{"compound": "WS2", "system": "nanosheet", "method": "PBE", "calculated minimum direct band gap [eV]": 1.942}
{"compound": "NbSe2", "system": "nanosheet, bilayer, one layer rotated by 180°, Se at the hollow site", "method": "PBE", "N(E) within ~0.2 eV of E_F [states/eV per atom]": 0.858}
{"compound": "Ba3PBi", "space_group": "P63/mmc", "method": "PBE+D4", "V/N [Å3/atom]": 42}
{"compound": "trigonal HfZrTi2Nb2N6", "space_group": "P3m1, trigonal", "system": "SL with (m, n) = (1, 1)", "method": "PET-OMAD-S (machine-learned potential)", "formation energy per atom [eV per atom]": -1.7}
{"compound": "VS2", "system": "nanosheet", "method": "rSCAN", "remark": "doubtful: it includes the strain energy of another functional's geometry", "formation energy per atom [eV per atom]": -1.0}
{"compound": "orthorhombic NbW2", "space_group": "Fmmm, orthorhombic", "method": "vdW-DF-C09", "V/N [Å3/atom]": 16}
{"compound": "InSe", "system": "sheet", "method": "PBE+D3", "formation energy per atom [eV per atom]": -0.5}
{"compound": "MnBi2Te4", "system": "sheet, two layers, parallel, Te over a deeper Te", "method": "r2SCAN+rVV10", "net magnetization [μ_B/atom]": 0.7}